Simulation summary

RPBE//rev-vdW-DF2 predicts that Ni(CO)4 adsorbed on Al/Ni-terminated NiAl(110) precovered with 2.1 CH3CH(CH2)CH3 per nm² (0.94 nm² cell) (remark: the same calculation in rev-vdW-DF2 missed its lab check on clean surfaces; an adsorbed state may be short-lived) has an adsorption energy E_ads (negative = bound) of 0.58 eV and an adsorption energy relative to that on the clean surface (positive = destabilized) of 0.98 eV.
r2SCAN with HSE06 band edges gives B on O's site in ZrSiO4 (I41/amd) (with the pure elements as reservoirs) (remark: not checked against measurements) a midgap formation energy of 7.37 eV and a q minimizing the formation energy E_f(q) at E_F = E_g/2 above the VBM of 3 e.